Simulation summary

Within DFT-PBEsol, the band of the antisymmetric deformation of CH3 bonded to Si (6 modes per cell) at the reacting site before the step O-SiMe3* + Sn(NMe2)4 → O-Sn(NMe2)3* + SiMe3(NMe2) (earlier: SiMe3(NMe2) binds at O-H and loses NMe2 as HNMe2) on SiO2(101) (α-cristobalite, 4.9 single silanols/nm²) (simulation cell of 1.6 nm²) (remark: such values missed their lab check in r2SCAN+rVV10) is found to have a harmonic freq. (intensity-weighted avg.) of 1389 cm⁻¹.